{"compound": "Mg3ZnSn2O8", "space_group": "Imm2", "system": "neutral Sn interstitial, 28-atom cell, from the pure elements", "method": "MACE-MPA-0 (machine-learned potential)", "defect formation energy [eV]": 5.65}
{"compound": "Co₃Fe", "space_group": "I4/mmm, no. 139", "system": "(100)-oriented surface, 8.7-Å-thick slab", "method": "r²SCAN", "net moment [μB/atom]": 2.12}
{"compound": "Co₄Rh₃", "space_group": "R3m, no. 160", "system": "Ru-on-Co substitution (site 3 of 4), 25% Ru-doped", "method": "PBEsol", "density of states within about 0.4 eV of the Fermi level [states/eV per atom]": 1.420, "spin polarisation near the Fermi level [%]": -11.14, "largest spin moment on one atom [μB]": 1.700}
{"compound": "IrSc₆Sb₂", "space_group": "P6̄2m, no. 189", "system": "(101̄0)-oriented surface, 6.6-Å-thick slab", "method": "r2SCAN+SOC", "work function [eV]": 3.26}